- h-boron nitride [P6_3/mmc], complex of O replacing N and Mg replacing B (O_{N}–Mg_{B}), at the measured lattice, charge +1, spin 1/2, about Cs symmetry, nucleus: B with 3 N at 1.42 to 1.45 Å, 1.42 Å from the atom with the most spin, mean of 2 alike: HSE (remark: in a test radical the isotropic part was over 25% off the all-electron value) a_iso(¹¹B) -11.3 MHz, axial part b of the boron-11 hyperfine tensor (where A∥ = a + 2b) 2.58 MHz